Calculated properties

Q: What does r²SCAN molecular dynamics give for the recoil ejection of SiCl3 from the surface of initially bare Si(100), with buckled dimers (p(2×2)), then modified (added Cl: 13.5 per nm²) (kick along the outward normal to the group SiCl3 as a whole, which has 1 Si-Si bond to the surface and whose Si lies 1.88 Å below the highest atom, 1.18 nm² cell at 0 K, one trajectory after a recoil of 3.445 eV) (remark: may be off, as the trajectory didn't conserve energy well)?
A: The potential energy change at 23.68 fs is 0.39 eV, the potential energy change at 51.5 fs is 1.07 eV, the potential energy change at 83.3 fs is 1.69 eV, the potential energy change at 131 fs is 2.11 eV, the potential energy change at 270.11 fs is 2.52 eV and the potential energy change at 373.45 fs is 2.58 eV.